Simulation summary

the reaction Al(C2H5)(acac)* → Al(acac)* + C2H5* on Al/Cu-terminated η2-CuAl(001) (axes b < c < a) (acac: acetylacetonate) was studied in rev-vdW-DF2 (remark: the barrier may be too low, as DFT didn't follow the whole path; a much lower path may exist), where its stretched Al-C bond length in the TS geometry (bond breaking) equals 3.35 angstrom, its imaginary frequency of the transition state (magnitude, rigid slab) equals 2 cm^-1, its net Bader charge of the adsorbate at the transition state equals -0.43 e and its E_ZPE(TS) − E_ZPE(IS) equals -0.04 eV.